DFT results

DFT (PBEsol) predicts that Ta2PtNiSi2 [P21/m] has a density of 13.26 g/cm³, a mean distance to the nearest neighbour of 2.404 Å, a lattice constant a of 6.282 Å, a lattice constant b of 3.739 Å, a lattice constant c of 7.168 Å and a β of the conventional cell of 92.07 °.